{"compound": "Ca0.75La0.25Ni2Ge2", "space_group": "I4/mmm", "system": "random alloy", "method": "DFT (r2SCAN)", "ΔE_f [eV/atom]": -0.59}
{"compound": "triclinic HgAlCl4", "space_group": "P-1", "method": "r²SCAN+rVV10", "ΔE_f [eV/atom]": -1.48}
{"compound": "perovskite barium hafnium sulfide", "method": "DFT (r2SCAN)", "ΔE_f [eV/atom]": -2.14}
{"compound": "CdSe1−xTex (x = 0.25)", "space_group": "P63mc", "system": "random mixed crystal", "method": "r²SCAN+rVV10", "ΔE_f [eV/atom]": -0.67}
{"compound": "HfxNb1−xO2 (x = 0.875)", "space_group": "P21/c", "system": "random mixed crystal", "method": "DFT (r2SCAN)", "ΔE_f [eV/atom]": -3.66}
{"compound": "C20H4F10O6", "space_group": "P21/c", "method": "r²SCAN+rVV10", "ΔE_f [eV/atom]": -0.60}
{"compound": "SrIn0.25Y1.75O4", "space_group": "Pnma", "system": "random alloy", "method": "DFT (r2SCAN)", "ΔE_f [eV/atom]": -3.45}
{"compound": "Cu2Cd0.9Zn0.1GeTe4", "space_group": "I-42m", "system": "random mixed crystal", "method": "r²SCAN+rVV10", "ΔE_f [eV/atom]": -0.20}
{"compound": "tetragonal CsOsP", "space_group": "P4/nmm", "method": "r²SCAN+rVV10", "ΔE_f [eV/atom]": -0.43}
{"compound": "(SbxY1−x)2S3 (x = 0.625)", "space_group": "Pnma", "system": "random mixed crystal", "method": "r²SCAN+rVV10", "ΔE_f [eV/atom]": -1.08}
{"compound": "L12 ScIr3", "method": "DFT (r2SCAN)", "ΔE_f [eV/atom]": -0.66}
{"compound": "FexMn1−xB4 (x = 0.5)", "space_group": "Pnnm", "system": "random mixed crystal", "method": "DFT (r2SCAN)", "ΔE_f [eV/atom]": -0.16}
{"compound": "CoNiB", "space_group": "I4/mcm", "system": "random alloy", "method": "DFT (r2SCAN)", "ΔE_f [eV/atom]": -0.21}
{"compound": "CuInxGa1−xSe2 (x = 0.625)", "space_group": "I-42d", "system": "random mixed crystal", "method": "DFT (r2SCAN)", "ΔE_f [eV/atom]": -0.56}
{"compound": "(NbxMo1−x)2O5 (x = 0.9375)", "space_group": "C2/c", "system": "random mixed crystal", "method": "DFT (r2SCAN)", "ΔE_f [eV/atom]": -2.83}
{"compound": "monoclinic NiPSe4", "space_group": "C2/m", "method": "r²SCAN+rVV10", "ΔE_f [eV/atom]": -0.17}